r2SCAN meta-GGA gives Cl in place of Ti at the (011) twin boundary in C54-phase TiSi₂ (0.88 solute atoms nm⁻², cell setting with a shortest and c longest) (remark: not checked against measurements) a segregation energy from the same sort of site in bulk TiSi₂ (negative if bound) at the most stable site of -1.19 eV.